Simulation summary

## a regular O atom (as a self-trapping site) near the interface of amorphous HfO2 on amorphous In3GaZn2O8, 5.3 Å into the amorphous HfO2 from interface 2, at a site bonded to 2 Hf
hybrid DFT (HSE06) results
remark: one site in one model; the glass itself may hold the carrier; the carrier is trapped on other atoms nearby; this method missed its lab check; includes rebonding
Franck–Condon (vertical) transition level from charge +1 to 0, above Ev of a-In3GaZn2O8: 2.26 eV
ionic relaxation energy in charge state 0 after a vertical transition from charge state +1: 1.57 eV
1D configuration coordinate offset ΔQ, charge states +1/0: 6.7 amu^½ Å